HSE06+D3 gives Na2Ti2As2O (I4/mmm) a theoretical VBM–CBM gap of 0.39 eV.